Simulation summary

We ran r2SCAN on ScCo3GeC (P6/mmm) and found that its magnetization M is 0.00 μB/atom.
When Nb2V3Ni (R-3m) is calculated with r2SCAN, the magnetization M is 0.00 μB/atom.
When Sc5Sb2As2 (Cmce) is calculated with r2SCAN, the magnetization M is 0.28 μB/atom.
When Cs2NpB2O7 (C2/c) is calculated with r2SCAN, the magnetization M is 0.08 μB/atom.
When VFeGaC (P-3m1) is calculated with r2SCAN, the magnetization M is 0.00 μB/atom.
When PbPuRuO6 (P-31c) is calculated with r2SCAN, the magnetization M is 0.00 μB/atom.
We ran r2SCAN on Y6ZnSi2 (Immm) and found that its magnetization M is 0.00 μB/atom.
When NiCo2S4 (P4122) is calculated with r2SCAN, the magnetization M is 0.24 μB/atom.
We ran r2SCAN on YTiCo2 (P4/mmm) and found that its magnetization M is 0.00 μB/atom.
We ran r2SCAN on Fe5Ni6Ir (Immm) and found that its magnetization M is 1.62 μB/atom.
When Eu5O4(SeO3)2Cl3 (C2/m) is calculated with r2SCAN, the magnetization M is 1.50 μB/atom.
We ran r2SCAN+U on delafossite CuCoO2 and found that its magnetization M is 0.00 μB/atom.